baddeleyite-type hafnium dioxide, aluminum substituting for hafnium complexed with an oxygen-site vacancy, ground-state configuration in each charge state | r²SCAN (remark: the supercell may bias an open shell's anisotropy; not checked against measurements) | biaxial strain coefficient of the formation energy, (001) plane, tensile strain positive, charge state q = 0: 111 meV/% | formation energy change per unit tensile strain under [100] uniaxial stress, defect charge 0: 7 meV/%
isolated neutral Sc–Re atom pair, spin treatment: unrestricted, state: lowest found | scalar-relativistic MP2 (remark: unlike r2SCAN's) | excess of α over β electrons at an interatomic distance of 1.6 Å: 0.00 | excess of α over β electrons at an interatomic distance of 2 Å: 0.00
amorphous SiO2 with 4.1 OH per nm², ZrCl4 adsorbed, 1.45 nm² cell, gas at 10 Pa | transition-state theory on ωB97M-V//r2SCAN+rVV10 (remark: not checked against measurements; one patch of a glass that a learned potential made; the slab has a lower form) | base-10 logarithm of the equilibrium fractional coverage of the intact adsorbate at 250 °C, without reactions: -0.7
cubic gallium(III) antimonide, arsenic substituting for gallium, under the most favourable growth conditions for the dopant, Δμ_As = -0.46 eV and Δμ_Ga = -0.42 eV relative to the elemental phases | r2SCAN+rVV10 with HSE06 band edges (remark: an unsure finite-size correction; not checked against measurements) | defect formation energy of the +2 charge state for EF at the valence band edge: 1.36 eV | defect formation energy of the +1 charge state for EF at the valence band edge: 1.42 eV | defect formation energy of the 0 charge state for EF at the valence band edge: 1.85 eV | ΔHf (EF = E_VBM + Eg/2): 1.85 eV
thermal ALD of Rh on Rh(111) from RhCl3, then HCOOH, doses: 10 Pa for 2 s then 100 Pa for 10 s, with 5 s purges | a mean-field microkinetic model on r2SCAN+rVV10//rev-vdW-DF2 (worse than guessing on published processes) (remark: this model missed its lab check; the slab's lower magnetic state isn't used) | T_low of the atomic layer deposition window, scanned from 50 to 400 °C: 200 °C | upper temperature limit of the ALD window (scanned from 50 to 400 °C): 325 °C
clean (0001) facet of Ru, reaction Ru(EtCp)2 → C14H17Ru* + H* (by C-H scission; Ru(EtCp)2 = bis(ethylcyclopentadienyl)ruthenium) at a full inhibitor layer of acetylacetone (enol) (bound by Hacac → C5H7O2* + ½ H2; 2.5 per nm²), 1.57 nm² supercell, gas pressure 10 Pa | transition-state theory on optB88-vdW//r2SCAN+rVV10 (remark: not checked against measurements; from a constrained structure, not a true saddle; the inhibitors move aside, over an unknown barrier; with estimated vibrations) | activation energy of the reaction from the adsorbed state, from the local Arrhenius slope at 250 °C: 0.84 eV | log10(k/s⁻¹) from the adsorbed state at 250 °C: 4.8 | log10 of the rate constant of the reverse reaction in s⁻¹ at 250 °C: 8.2 | log10 of the reactive sticking probability at 250 °C: -3.3
intermediate in the gas-phase ligand-exchange reaction WCl5 + AlI3 → WCl4I + AlClI2, doublet, with both the old and the new bonds | r2SCAN-D4//ωB97X-D3(BJ) (remark: not checked against measurements; strong spin-orbit coupling is left out) | ΔH_298 with respect to the isolated reactants: -91.5 kJ/mol
interstitial H in amorphous Ga-Zn oxide (Ga:Zn = 1:2), charge +1, as a hydroxyl whose O is bonded to Ga at 1.88 Å, Zn at 1.98 Å, Zn at 2.24 Å, with the next O 1.7 Å from H | r²SCAN (remark: a learned potential made the glass; this method's wavenumbers just missed their lab check) | O-H stretching vibration wavenumber without anharmonic correction: 2987 1/cm | length of the O–H bond: 1.003 Å | net charge on H by Bader partitioning: 0.63 e
otherwise H-saturated Si(001)(2×1) containing SB steps without rebonding, reaction SiHCl3(g) → SiHCl2* + Cl* (dissociative adsorption) at two neighbouring atoms of a step's edge (bare Si and bare Si), 4.73 nm² slab cell | r2SCAN+rVV10 | d(Si–Si) at the TS (bond formed): 2.46 Å | d(Cl–Si) at the TS (bond formed): 3.60 Å | transition-state interatomic distance of the Si–Cl bond broken in the reaction: 2.19 Å | lower bound on the imaginary mode frequency at the first-order saddle point: 19 1/cm
polar orthorhombic (Pca21) ZrO2 with Sn on 18.8% of the cation sites, stress-free, one quasi-random Zr26Sn6O64 cell | GGA-PBEsol | tr(ε^S)/3 (static, relative): 26.4 | ε11^S (static, a = long axis): 20.9 | static relative permittivity εr along the b axis at constant strain: 27.9 | clamped static relative permittivity along the polar axis c: 30.5
gas-phase silylation Cu(acac)2 + SiH4 → Cu(SiH3)(acac) + Hacac, Hacac: acetylacetone (enol), acac: acetylacetonate | PW6B95-D3(BJ)//ωB97X-D3(BJ) (remark: not checked against measurements) | enthalpy of reaction at 298 K: 123.2 kJ/mol
gas-phase dissociative ionization e⁻ + Se(SMe)2 → Se(SMe) + SMe⁺ + 2 e⁻ | PBE0-D3(BJ)//ωB97X-D3(BJ) (remark: not checked against measurements) | reaction threshold energy from thermochemistry at 0 K: 11.22 eV
reactant complex of the gas-phase protolysis NiCp2 + N2H4 → Ni(NH2NH)Cp + CpH, in the S = 1 spin state | ωB97X-D3(BJ) | r(H–C) for the bond made in the reaction: 2.74 Å | Mayer bond order of the new H–C bond made by the reaction: 0.00
gas-phase ion-pair formation e⁻ + AsH2(OiPr) → AsH2⁻ + OiPr⁺ (rearranged) + e⁻ | r2SCAN-D4//ωB97X-D3(BJ) (remark: not checked against measurements) | reaction threshold energy from thermochemistry at 0 K: 7.16 eV
gas-phase abstraction Ir(MeCp)(cod) + CH3 → Ir(cyclo[CH2CH2CHCHCH2CHCHCH])(MeCp) + CH4, cod: 1,5-cyclooctadiene | ωB97X-D3(BJ) | entropy change of the reaction at 298 K and 1 bar: 2.6 J/(mol K) | change in zero-point energy on reaction: 1.4 kJ/mol
molybdenum in Im-3m, substitutional hafnium impurity | optB86b-vdW on r2SCAN geometries (remark: not checked against measurements) | impurity formation energy of Hf with μ_Hf = E_bulk(Hf): -0.43 eV
boron nitride in F-43m, arsenic substituting for nitrogen | DD-RSH-CAM | transition level ε(2+/+) measured from the VBM: 0.51 eV | transition level ε(2+/+) measured down from the CBM: 6.03 eV | transition level ε(+/0) measured from the VBM: 1.22 eV | donor ionization energy (+/0): 5.33 eV
beta-trisilicon tetranitride, hydrogen interstitial complexed with an oxygen interstitial, charge state 0, total spin 1/2, approximate point group C1 | PBEsol on HSE06 geometries (remark: this charge is never the stable one) | integrated spin density summed over all H sites: 0.02 electrons | integrated spin density summed over all N sites: 0.46 electrons | integrated spin density summed over all O sites: 0.51 electrons | integrated spin density summed over all Si sites: 0.01 electrons
interfacial Mn in the Mo(110)/SiO2(0001) coincidence interface (crystalline SiO2, α-quartz structure, O-terminated), solute coverage 1 atom per 1.19 nm², 17:6 coincidence cell, 4.7° rotation, SiO2 strained -0.9% and -4.3% | GGA-PBEsol (remark: not checked against measurements; an idealized interface, with no sites tried inside the SiO2; the partner has distorted) | segregation energy at the most stable site, relative to a substitutional site in bulk Mo (negative = favorable segregation): -0.63 eV
Si dangling bond backed by two O and one Si near the SiO2/Si(001) interface (model 2), 0.9 Å into the amorphous SiO2 from interface 1, total charge 0, reaction: Si• + HF → Si-F + H | LC-ωPBE (remark: one path at one site in one model; the released atom ends up bonded, not free; an end point may not be fully relaxed; the path dips below its start; not checked against measurements) | energy change from the isolated neutral dangling bond and gaseous HF to the initial state: -0.14 eV
P2Rh2Sr in I4/mmm, r2SCAN-relaxed structure | r²SCAN | resistivity–mean free path product for transport along a, constant-λ approximation: 12.5 ×10⁻¹⁶ Ω m² | product of bulk resistivity and electron mean free path for current along c, with constant mean free path: 17.7 ×10⁻¹⁶ Ω m² | ρλ product (constant mean free path, from the direction-averaged conductivity): 13.9 ×10⁻¹⁶ Ω m²
(100)-oriented TiO2/SnO2 superlattice in the rutile structure, alternating layers 1 and 3 cation planes thick, mechanically free | LDA (remark: not checked against measurements) | total energy referenced to 0.25 rutile-phase TiO2 plus 0.75 rutile-phase SnO2: 49.0 meV per formula unit
wurtzite Al0.67Sc0.33N(0001) sandwiched between short-circuited Ru(0001) electrodes, t = 6 cation layers, cation-ordered alloy (minority species in zigzag chains), Ru (hcp) lattice-matched to the film by straining the metal, abrupt monodomain model | HSE06 band edges on the r2SCAN+rVV10 line-up (remark: this method missed its lab check; the film is so thin that its interfaces distort its middle) | electron injection barrier at the electrode from which the polarization points away: 1.61 eV | electron injection barrier at the electrode to which the polarization points: 2.11 eV | hole barrier Φh at the interface with negative bound polarization charge: 2.54 eV | Φp (P pointing toward the interface): 2.04 eV
isolated neutral Cr–Br atom pair, lowest-energy state found, classical scattering from the repulsive branch, as a function of c.m. collision energy | scalar-relativistic PBE0 (remark: not checked against measurements) | σm at 100 eV: 3.93 Å² | σm at 300 eV: 2.40 Å² | σm at 1000 eV: 1.24 Å² | σm at 3000 eV: 0.613 Å²
W in Im-3m, r2SCAN structure | LAK + Boltzmann transport with a constant mean free path (remark: the same calculation in r2SCAN missed its lab check; the mean Hall coefficient's sign depends on the scattering that is assumed) | weak-field ordinary Hall coefficient at 295 K: -1.23 ×10⁻¹⁰ m³/C
PtSi in Pnma, free-standing 0.57 nm diameter [010] nanowire, 6 atoms per repeat, as Pt3Si3 | PBEsol + non-self-consistent spin-orbit coupling on rescaled r2SCAN geometries (remark: run without spin, though it may be magnetic) | DOS at EF: 0.842 states/(eV atom)
HfO2 (polar orthorhombic Pca2₁) doped with Sm on 12.5% of the cation sublattice and charge-balanced by vacancies on 3.12% of O sites, no applied stress, one quasirandom Hf28Sm4O62 supercell, single-domain homogeneous reversal, Pbcm-mediated, O crossing from one side of the cation planes to the other | r2SCAN+rVV10 (remark: 4f levels left out) | VTS per cation: 33.66 Å3 | computed energy band gap (at the transition state): 3.73 eV
hafnium in place of an titanium atom in amorphous Ti42C17N41, site-averaged | RPBE on r2SCAN geometries (remark: not checked against measurements; a learned potential made the glass; sites were chosen for an easy hop of the host's atom) | Em (hop into adjacent Ti vacancy): 1.09 eV
clean MgO(100), Si atom (bonded to 4 F, and to O of the surface) of intact adsorbed SiF4, adsorption density 0.71 nm⁻² | HSE06 ΔSCF on r2SCAN+rVV10 geometries (remark: not checked against measurements) | Si 2p3/2 core-level shift with respect to Si bound to 4 F atoms in gaseous SiF4: -3.09 eV
amorphous In-Zn oxide (In:Zn = 1:2), H atom (neighbours Zn at 1.69 Å (which has 4 O), In at 2.06 Å (5 O); nearest O at 2.23 and 2.48 Å) with the most spin in its sphere at interstitial H (charge 0; as H on metal; nearest metals Zn at 1.7 Å, In at 2.1 Å, In at 2.5 Å, Zn at 2.9 Å and Zn at 3.0 Å) | r²SCAN (remark: a learned potential made the glass; the structure isn't a minimum in HSE06; this form is never the stable one in HSE06) | A_iso(¹H): 633 MHz | principal ¹H hyperfine coupling constant of least magnitude: 631 MHz | principal value of A(¹H) with the second-largest magnitude: 632 MHz | ¹H A-tensor principal value (largest by absolute value): 635 MHz
In-Zn-O in the amorphous phase (In:Zn at. ratio 1:3), O atom (of a hydroxyl; neighbours Zn at 1.98 Å (which has 4 O), Zn at 2.09 Å (4 O), Zn at 2.13 Å (5 O); H at 1.026 Å; 1.03 Å from the defect) at interstitial H (charge +1; as a hydroxyl; nearest metals Zn at 2.3 Å, Zn at 2.3 Å, Zn at 2.5 Å, Zn at 2.5 Å and In at 2.6 Å) | LAK on r2SCAN geometries (remark: such values missed their lab check; a learned potential made the glass) | NQCC C_Q for ¹⁷O: -3.51 MHz | quadrupole asymmetry parameter η: 0.51
a-InGaZnO (In:Ga:Zn = 1:1:2), H atom (of a hydroxyl; nearest O at 0.966 and 2.62 Å; its O has Zn at 1.91 Å (which has 4 O), Zn at 2.05 Å (5 O)) at interstitial H (charge -1; as a hydroxyl; nearest metals Zn at 2.5 Å, Zn at 2.6 Å, Ga at 2.9 Å, In at 3.4 Å and Ga at 3.5 Å) | LAK on r2SCAN geometries (remark: such values missed their lab check, which had only other elements; a learned potential made the glass; metals trap two of the electrons, and in HSE06 such forms are almost never as stable as charge +1) | C_Q (e²qQ/h) of ²H: 0.304 MHz | quadrupole asymmetry parameter η: 0.06